Compound; System; Method; Remark; Core-level N 1s binding-energy shift (relative to N bonded to 2 C and Si in gaseous SiMe2(NMe2)2) [eV]
α-cristobalite SiO2(101) with 4.9 single silanols per nm²; "N atom (in C5H15N2Si; bonded to 2 C and Si) of the adsorbed product of the step O-H* + SiMe2(NMe2)2 → O-SiMe(NMe2)2* + CH4, coverage 0.61 per nm²"; PBEsol ΔSCF on r2SCAN+rVV10 geometries; "not checked against measurements; the product may have lower forms"; 0.30